orthorhombic Pb₂CdSSe₂ in Imm2 by HSE06 (remark: doubtful) -> hole effective mass (harmonic mean over directions) 0.302 m0
triclinic Fe₄AsP₃Se₄ in P1 by HSE06 (remark: doubtful) -> hole effective mass (harmonic mean over directions) 1.507 m0
monoclinic Li₈ZnCdN₄ in P2/m by vdW-DF-C09 -> hole effective mass (harmonic mean over directions) 1.153 m0
Ag4Ga4Se3S5 in P1 by HSE06 -> hole effective mass (harmonic mean over directions) 0.484 m0, alloy formation enthalpy from the Pna21 parent compounds AgGaS₂ and AgGaSe₂ 5.748 meV per atom
trigonal LiZr₂N₃ in P-3m1 by LDA (remark: doubtful) -> hole effective mass (harmonic mean over directions) 0.764 m0
triclinic Al₅Ga₃Ge₄O₂₀ in P1 by r2SCAN -> hole effective mass (harmonic mean over directions) 2.900 m0, median energy of optical excitations 11.90 eV, alloy formation enthalpy from the Pnnm parent compounds Ga₂GeO₅ and Al₂GeO₅ 1.912 meV per atom
rhombohedral Ga₂ScAlO₆ in R3 by PBEsol -> hole effective mass (harmonic mean over directions) 2.050 m0, Voigt–Reuss–Hill shear modulus 95.16 GPa, Young's modulus E in the Hill approximation 248.1 GPa, highest Γ-point phonon frequency of the simulation cell 674.3 1/cm, alloy formation enthalpy from the R3c parent compounds GaAlO₃ and GaScO₃ 14.13 meV per atom, Poisson's ratio (Voigt–Reuss–Hill average) 0.304
monoclinic PbMn₂Br₆ in C2/m by r²SCAN+D3(BJ) (remark: doubtful) -> hole effective mass (harmonic mean over directions) 1.579 m0
trigonal ZrSn₂S₆ in P-31m by r²SCAN+D3(BJ) -> hole effective mass (harmonic mean over directions) 0.788 m0
monoclinic MoO₂Cl₂ in Cc, isolated sheet, 2 monolayers by r²SCAN+rVV10 (remark: doubtful) -> hole effective mass (harmonic mean over directions) 6.462 m0
monoclinic Y₃In₃Se₅S in Cm by LDA -> hole effective mass (harmonic mean over directions) 0.234 m0
Ga5As3Se3 in Pmm2 by mTASK -> hole effective mass (harmonic mean over directions) 0.933 m0
orthorhombic ScAgSnS₃ in Cmcm by GAM -> hole effective mass (harmonic mean over directions) 0.719 m0
monoclinic Sc₃NO₃ in P2₁/m by r²SCAN+D3(BJ)-ATM -> hole effective mass (harmonic mean over directions) 1.188 m0
monoclinic MgV₂Cl₆ in C2/m, isolated sheet, 2 monolayers by HSE12 (remark: not the ground state; doubtful) -> hole effective mass (harmonic mean over directions) 5.255 m0
monoclinic Sb₄SSeTe₄ in Cm, isolated sheet, 2 monolayers by rev-vdW-DF2 -> hole effective mass (harmonic mean over directions) 0.366 m0